gas-phase reaction GeF4(OMe2) → GeF4 + Me2O by a collision-limit estimate on r²SCAN-D4//PBE0-D3(BJ) (remark: not checked against measurements) → log10(k∞,max/s⁻¹) at 200 °C 12.4